PBE0-D3(BJ)//ωB97X-D3(BJ) predicts that the electron-attachment-induced fragmentation of vapor-phase HfOCl₂ into HfOCl⁻ and neutral Cl (remark: not checked against measurements) has a thermodynamic threshold energy at 0 K of 3.09 eV. B2GP-PLYP-D3(BJ)//ωB97X-D3(BJ) predicts that the formation of the OsF₅⁺/F⁻ ion pair in electron collisions with free OsF₆ molecules (remark: not checked against measurements) has a thermodynamic threshold energy at 0 K of 11.15 eV.